First-principles data

Task: estimate the r2SCAN+rVV10 result for a surface Hf atom (bonded to 6 O, and to O of the adsorbate; 1.3 Å below the adsorbate-free surface's top heavy atom; one of 2 alike) beside intact adsorbed Si(OEt)4 on bare monoclinic HfO2(-111) (coverage 0.76 per nm²).
Answer: shortest Hf–O bond length 2.03 Å, longest Hf–O bond length 2.26 Å and bond length between surface Hf and adsorbate O 2.24 Å